Ba$_5$(PO$_4$)$_3$Br in P6$_3$/m; r²SCAN; 4p orbital population per Br atom (occupied states): 5.8; DOS-weighted average of E − E$_{VBM}$ over occupied Br 4p states: -1.30 eV
SrAu$_8$Bi$_3$ in P3m1; r²SCAN; 5d orbital population per Au atom (occupied states): 9.8; centre of gravity of the occupied Au 5d states with respect to the Fermi energy: -4.45 eV; 6s orbital population per Bi atom (occupied states): 2.0; centre of gravity of the occupied Bi 6s states with respect to the Fermi energy: -10.98 eV; 6p orbital population per Bi atom (occupied states): 3.3; centre of gravity of the occupied Bi 6p states with respect to the Fermi energy: -3.22 eV
Cu5Au6In in P2/m; r²SCAN; 3d orbital population per Cu atom (occupied states): 9.8; centre of gravity of the occupied Cu 3d states with respect to the Fermi energy: -2.54 eV; 5d orbital population per Au atom (occupied states): 9.7; centre of gravity of the occupied Au 5d states with respect to the Fermi energy: -4.88 eV; 5s orbital population per In atom (occupied states): 1.3; centre of gravity of the occupied In 5s states with respect to the Fermi energy: -6.68 eV
Mn$_4$ZnC$_2$P in P-6m2; r²SCAN; 3p orbital population per P atom (occupied states): 3.7; centre of gravity of the occupied P 3p states with respect to the Fermi energy: -5.04 eV